According to mBEEF, Hg₂CuBSe₂S₂ [C2, #5] ((1+1) SL) has a calculated electronic band gap of 0.26 eV. At the DFT-HSE06 level, SnPt₂GeO₂ [Pc, #7] ((2+2) SL) shows a calculated electronic band gap of 1.51 eV. According to DFT-PBEsol, K₂BrCl [P4/mmm, #123] ((3+3) SL) has a V/N of 32.9 Å³/atom. According to PET-OMAD-S (machine-learned potential), CuRu4 [C2/m] has a shear modulus (VRH average) of 130.9 GPa, a VRH Young's modulus of 335.8 GPa, a maximum phonon frequency at Γ (simulation cell) of 236.6 cm⁻¹, a polycrystalline Poisson's ratio ν (Hill average) of 0.282, a longitudinal sound speed in the polycrystalline material of 6.026 km/s and a transverse elastic wave velocity in the polycrystal of 3.319 km/s. At the DFT-r2SCAN level, Cu₂Co₈NbTa [P-4m2, #115] ((2+2) SL) shows a mass per unit volume of 9.989 g/cm^3, a mean distance to the closest neighbouring atom of 2.470 angstrom, an a-axis length of 4.681 angstrom, a lattice parameter c of 13.24 angstrom, a mean bond length at the Nb site for 16-fold coordination of 2.778 angstrom and a mean bond length at the Ta site for 16-fold coordination of 2.772 angstrom. According to DFT-r2SCAN, Li₂Eu₂Te₂HF [P2₁/m, #11] ((2+2) SL) has a V/N of 21.3 Å³/atom. According to HSE12s, Ga₃Al₃Rh₄Ir₂ [Pmmm, #47] ((1+1) SL) has an electronic DOS in a window of about ±0.4 eV centered on the Fermi energy of 0.242 states/eV per atom. According to PET-MAD-S 1.6 (machine-learned potential), Sn₄SSeTe₂ [R-3m, #166] has a B0 of 44 GPa. According to DFT-PBEsol, NiRh₂ScB [P4/mmm, #123] (remark: doubtful: the average over energy may be far from the value at the Fermi level itself, and can even change the other way) has an electronic DOS in a window of about ±0.4 eV centered on the Fermi energy of 0.168 states/eV per atom. According to OFR2, GaZnNi₂Pd₂Hf₂ [P-4m2, #115] ((2+2) SL) has a calculated electronic band gap of 0.00 eV. At the DFT-PBEsol level, BiIn₂Au₂ [P-3m1, #164] shows a V/N of 24.5 Å³/atom. According to MACE-MPA-0 (machine-learned potential), ErCsS₂ [R-3m, #166] has a V/N of 28.9 Å³/atom.